First-principles data

DFT-r2SCAN gives CrB-type niobium monoboride a resistivity rise at 300 K of 0.46 % per K, a resistivity at 77 K of 0.62 μΩ cm, a resistivity of 8nm wire along best of three axes at 300 K of 24 μΩ cm, a current weighted mean free path at 300 K of 16 nm, a Drude lifetime at 300 K of 21 fs and an electronic thermal conductivity by Wiedemann Franz at 300 K of 76 W/(m K).
HSE06+SOC gives electrons as charge carriers in KNaTe [Pnma] a highest power factor over relaxation time (300 K) of 1.9 ×10¹⁰ W/(m K² s), a highest power factor over relaxation time (600 K) of 5.3 ×10¹⁰ W/(m K² s) and a highest power factor over relaxation time (900 K) of 9.4 ×10¹⁰ W/(m K² s).
r2SCAN+SOC predicts that TeSe$_{2}$ [R$\bar{3}$m] (remark: The undoped crystal's own electrons and holes change the coefficient by 10 μV/K or more up to 10¹⁹ per cm³ at 300 K, up to 10²⁰ at 600 K and up to 10²⁰ at 900 K, and the second set's often at heavier doping and lower temperature too. Those values, of which some even have their sign reversed, hang on the gap, and on giving electrons and holes the same relaxation time. r2SCAN usually makes a gap too narrow. HSE06 gives these bands a gap of 0.25 eV) has a undoped conductivity over relaxation time (300 K) of 0.17 ×10¹⁸ per Ω m s, a undoped conductivity over relaxation time (600 K) of 1.4 ×10¹⁸ per Ω m s and a undoped conductivity over relaxation time (900 K) of 3.7 ×10¹⁸ per Ω m s.
DFT-r2SCAN gives Zn$_{2}$InPN$_{4}$ [Pmn2$_{1}$] a rms displacement along one axis (In, 0 K) of 3.3 pm and a rms displacement along one axis (In, 300 K) of 6.6 pm.